Calculated properties

compound  space group  theory  bulk modulus [GPa]
AuLi2Zn  F-43m  PBEsol  66
Y2CuIn  Fm-3m  r2SCAN  67
GaB2As2Sb  Imm2  PBEsol  81
Y2Na2S2TeSe  Amm2  PBEsol  55
K2NaBr3  Immm  PBEsol  17
Ca4CuAu3Ga2  Cm  PET-OMat-S (machine-learned potential)  53
ScGaO3  R32  PET-MAD-S 1.6 (machine-learned potential)  204
Ta10NiIr  P-1  PET-OMat-S (machine-learned potential)  207
AgAlSn  F-43m  LDA  80
In4Ga2AlAsSb6  Cm  PET-MAD-S 1.6 (machine-learned potential)  47
NbTiCN  P-6m2  PET-OMat-S (machine-learned potential)  249
K2NaOBr  P4/mmm  MACE-MPA-0 (machine-learned potential)  26